[DD-RSH-CAM] ceria (CeO2), Pd_i defect (remark: a lower state may be missing; less sure for a partly filled d or f shell; r2SCAN misplaces the host's 4f levels; this method missed its lab check): transition level above valence band (0/-1) = 3.55 eV, transition level below conduction band (0/-1) = 1.58 eV